Simulation summary

With HSE06, we obtain for Zn_In in ZnGaInO₄ (space group P2/m) (Ga and Zn ordered in rows, charge +1, spin 1, on the In site with 6 O at a mean 2.19 Å, about Cs symmetry, nucleus: Ga with 5 O at 1.87 to 2.16 Å, 3.92 Å from the atom with the most spin) (remark: the isotropic part lacks core polarization) a smallest-magnitude principal value of the ⁶⁹Ga hyperfine tensor of -10.5 MHz, a middle principal value of A(⁶⁹Ga) by magnitude of -10.7 MHz and a largest-magnitude principal value of the ⁶⁹Ga hyperfine tensor of -11.2 MHz.

With r2SCAN ΔSCF on r2SCAN+rVV10 geometries, we obtain for a C atom (in C2H5S; bonded to 2 H, C and S) of reacted EtSH (split into C2H5S (on Si) and H (on O)) on dehydrated amorphous SiO₂ surface exposing strained silicon atoms and bearing 1.4 free OH groups per square nanometer (coverage 0.69 per nm²) (remark: not checked against measurements; one small patch, and a learned potential made the glass; the surface is metastable, as it has a lower form; other products may be lower) a core-level C 1s binding-energy shift (relative to C bonded to 2 H, C and S in gaseous EtSH) of -0.69 eV, an initial-state part of the C 1s shift (relative to C bonded to 2 H, C and S in gaseous EtSH) of 0.29 eV and a final-state (screening) part of the C 1s shift (relative to C bonded to 2 H, C and S in gaseous EtSH) of -0.98 eV.